crystal	system	functional	largest C-Rh-H angle [degrees]
gaseous RhH(CO)3⁺	doublet, cation of: tricarbonylhydridorhodium	ωB97X-D3(BJ)	180
gaseous RhH(CO)3	name: tricarbonylhydridorhodium	ωB97X-D3(BJ)	180